crystal, system, functional, remark, lower transverse-mode frequency of sulfur in the rigid-lattice approximation [cm⁻¹], wavenumber ν̃ of the higher of two localised S modes across the path in a static lattice [cm⁻¹]
saddle-point configuration for an inward S hop at the Cu(100) surface, "S at 1.7 atoms/nm², between the most stable on-surface site and the most stable site in the 2.15–4.3 Å subsurface region", rev-vdW-DF2, the saddle leads to a state with a displaced host atom, 373, 376